Crystal	Case	Functional	Remark	Energy barrier measured from the adsorbed state [eV]	Transition-state energy relative to the separated reactants [eV]	Reverse activation barrier measured from the adsorbed final state [eV]	Effective energy barrier including the desorption step (largest climb from any state to any later state) [eV]
α-cristobalite SiO$_{2}$(101) terminated by 4.9 non-geminal single silanol groups per nm²	reaction O-Cr(C5H5)* + H2O → O-Cr(OH)* + CpH (co-reactant's ligand exchange; following O-H* + CrCp2 → O-Cr(C5H5)* + CpH; the grafted Cr is bonded to one O and one OH of the surface), A = 1.63 nm² per surface cell	RPBE//r2SCAN+rVV10	r2SCAN+rVV10 missed its lab check on barriers; a lower path may exist	1.29	0.79	0.82	1.29